At the r2SCAN-D4//ωB97X-D3(BJ) level, the electron-impact fragmentation of InHF gas into the cation InF⁺ and the atomic anion H⁻ (remark: not checked against measurements) shows a thermochemical threshold energy at 0 K of 10.05 eV.
According to RPBE on rescaled rev-vdW-DF2 geometries, substitutional Ru at the Ti site 0.2 Å below the Si/Ti-terminated Ti5Si3(0001) surface (remark: the same calculation in rev-vdW-DF2 missed its lab check on pure metals) has a substitution energy (Ru taken from solid Ru, Ti returned to solid Ti) of -0.08 eV and a segregation energy (from the like site 5.1 Å deep, negative if this site is favored) of -0.72 eV.